Calculated properties

[HISS] V₄S₂Te₃Se₃ (space group Pm, no. 6): maximum atom-resolved spin moment = 1.860 Bohr magnetons
[PET-OMAD-S (machine-learned potential)] Sc₄PdCu₂Ga (space group R3̄m, no. 166): shear modulus (VRH average) = 41.96 GPa, Hill-averaged Young's modulus = 109.6 GPa, elastic stiffness coefficient c11 = 158.4 GPa, elastic stiffness coefficient c12 = 68.99 GPa, elastic stiffness coefficient c13 = 55.47 GPa, elastic stiffness coefficient c33 = 172.6 GPa
[r2SCAN] RbInBiH (space group P3m1, no. 156), constrained to the RbGaBiH lattice: elastic stiffness coefficient c33 = 32.18 GPa, elastic stiffness coefficient c44 = 18.61 GPa, polycrystalline Poisson's ratio ν (Hill average) = 0.300, longitudinal wave velocity of the polycrystalline aggregate = 2.992 km s⁻¹, polycrystalline shear wave velocity = 1.600 km s⁻¹, Debye temperature derived from elastic moduli = 175.6 K
[LDA] Ti₂ZrMoS₈ (space group P2/m, no. 10): magnetic moment = 0.00 μB per atom
[r2SCAN] Zn3HgSe4 (space group Fmm2), Aem2 order: formation energy per atom = -0.69 eV/atom
[PBEsol+D3] CuGaClBr₃ (space group P1, no. 1) (remark: doubtful): reciprocal of the direction-averaged inverse hole effective mass = 2.078 m_0
[HSE12s] Mo₂Co₃Si (space group P6₃/mmc, no. 194): theoretical band gap = 0.00 eV
[PBEsol] ordered Ga₀.₄Al₀.₆P (space group Cm, no. 8): median optical excitation energy = 4.535 eV
[PBEsol] In2AlP2As (space group P3m1), -0.8% biaxial strain in the (0001) plane: reciprocal of the direction-averaged inverse hole effective mass = 0.152 m_0, E_strain = 1.438 meV/atom, average in-plane stress (tensile positive) = -1.162 GPa
[PBEsol] Cu₂SiSe₃ (space group P2₁/c, no. 14), (001) biaxial strain, ε = -1.5%: E_strain = 2.398 meV/atom, average in-plane stress (tensile positive) = -1.234 GPa
[r²SCAN+D4+SOC] C₁₀H₆Te₂ (space group P1̄, no. 2): me* = 1.86 m_0
[r2SCAN] ScGaMgO4 (space group R3m): formation energy per atom = -2.99 eV/atom
[r2SCAN] MgCd₅S₃Te₃ (space group P3m1, no. 156): reciprocal of the direction-averaged inverse hole effective mass = 0.317 m_0
[PET-MAD-S 1.6 (machine-learned potential)] Ba₆ZnAu (space group I4/mmm, no. 139) (remark: without LO-TO splitting): highest-frequency Γ mode without LO–TO splitting = 103 cm^-1
[PET-OMAD-S (machine-learned potential)] Ag₃TlGa₂S₆ (space group I4̄, no. 82), constrained to the Ag₃TlGa₂Se₆ lattice: shear modulus (VRH average) = 19.40 GPa, Hill-averaged Young's modulus = 47.83 GPa, elastic stiffness coefficient c11 = 47.45 GPa, elastic stiffness coefficient c12 = 19.62 GPa, elastic stiffness coefficient c13 = 21.75 GPa, elastic stiffness coefficient c33 = 47.57 GPa
[DD-r²SCANH+SOC] Zn₂Pb₄I₁₁Br (space group Pm, no. 6): theoretical band gap = 2.31 eV